formula, system, theory, remark, result
the aqueous cleavage of the Si-Br bond of Si(SiH3)3-Br (a cluster model of silicon after a halogen's etch) by HF, "4 further explicit waters, etchant at 1 mol/L, associative path", ωB97M-V/SMD//B3LYP-D4, "this method missed its lab check; no saddle was found, so a constrained structure stands in for it", "relative electronic energy of TS1 (Si–F formation and H transfer, separated reactants set to zero) -27.7 kJ/mol; electronic energy of TS2 (Si-Br bond cleavage) relative to the separated reactants -71.1 kJ/mol"
aqueous oxidation of the Si-H bond of SiH(NH2)2-H (a cluster model of hydrogen-rich nitride or polysilazane) by peracetic acid, "stepwise oxidative pathway, 1 M etchant, 3 added explicit waters", ωB97M-V/SMD//B3LYP-D4, "this method missed its lab check; no saddle was found, so a constrained structure stands in for it", electronic energy of TS1 (Si–O bond formation) relative to the isolated reactants -28.7 kJ/mol